{"compound": "ZrNbMoN3", "space_group": "P-3m1, #164", "method": "v2-sregTM", "DOS near E_F (about ±0.4 eV) [states/eV per atom]": 0.409}